First-principles data

KMnNpCl6 (P-31c)
functional: r²SCAN+U+rVV10 shifted to the HSE06 gap
refractive index at long wavelengths: 1.68
electronic permittivity: 2.81
refractive index at 589 nm: 1.70
birefringence at long wavelengths: 0.050
birefringence at 589 nm: 0.058
Abbe number: 40

Sr2BiPdO6 (P21/c)
functional: r2SCAN
remark: metallic, and in good metals electrons carry most of the heat
bulk over shear modulus: 2.37
longitudinal sound speed: 5.56 km/s
transverse sound speed: 2.89 km/s
mean sound speed: 3.23 km/s
Debye temperature: 402 K
minimum lattice thermal conductivity: 1.1 W/(m K)